{"compound": "tetragonal TlMgAs", "space_group": "P4/nmm", "method": "GLLB-SC", "hole effective mass (harmonic mean over directions) [m_0]": 0.489}